Calculated properties

compound & space group & method & remark & mixing energy relative to RhAl and CuAl in the Pm$\bar{3}$m structure [meV per atom] \\
\hline
CuRhAl2 & P4/mmm & RPA@r2SCAN & doubtful: the cell and its end members may not have kept one structure & -13.87 \\